DFT results

LTO lanthanum copper oxide, double counting: following, kelvin: 600 by PBEsol+DMFT at 600 K, paramagnetic → maximum persistent local magnetic moment along one axis in the paramagnetic state (DMFT) 0.8 μB, largest equal-time local moment along one axis in DMFT 0.92 μB
Sc3CNF2 [P21/m] by HSE → theoretical bandgap 1.25 eV